Computed values

With PBEsol on HSE06 geometries, we obtain for the Y(Hf)-Sc(Hf) complex in monoclinic HfO2 (charge -1, spin 1/2, about C1 symmetry, nucleus: Y with 7 O at 2.18 to 2.37 Å, part of the defect, 3.63 Å from the atom with the most spin) (remark: this charge is never the stable one; the isotropic part lacks core polarization) a ⁸⁹Y Fermi contact coupling a_iso of 0.99 MHz and an Y-89 axial HFCC b (A∥ = a_iso + 2b) of 0.06 MHz.

With LAK on r2SCAN geometries, we obtain for an O atom (bonded to 1 Ga and 2 Zn; to 1 Ga and 3 Zn without the defect; 2.23 Å from the defect) at an O vacancy (charge +2; the missing O was bonded to 2 Ga and 2 Zn; nearest metals Ga at 1.9 Å, Zn at 2.4 Å, Ga at 2.4 Å, Zn at 2.5 Å and Zn at 3.6 Å) in amorphous indium gallium zinc oxide with an atomic ratio of In:Ga:Zn = 2:1:3 (remark: such values missed their lab check; a learned potential made the glass; includes a lasting rearrangement of the glass) a ¹⁷O C_Q of 4.85 MHz.